DFT results

When hexagonal Mo3Zn2O8 [P63mc] is calculated with r²SCAN+U shifted to the HSE06 gap, the refractive index at 589 nm (E ⊥ c) is 3.01 and the refractive index along the c axis at 589 nm is 2.35.
We ran DFT (r2SCAN) on tetragonal IrRh [P4/mmm] and found that its density of states at the Fermi energy is 1.06 per eV per atom.